DFT results

With DFT (r2SCAN), we obtain for zirconium trialuminide (ZrAl3) (space group Pmmn, no. 59) an interband ε2 at 0.5 eV of 51, an interband ε2 at 0.75 eV of 35, an interband ε2 at 1 eV of 27, an interband ε2 at 1.25 eV of 25, an interband ε2 at 1.5 eV of 27 and an interband ε2 at 2 eV of 24.

Calculations on lanthanum indium germanide (La2InGe2) (space group P4/mbm, no. 127) with DFT (r2SCAN) yield an interband ε2 at 3 eV of 15 and an interband ε2 at 5 eV of 7.1.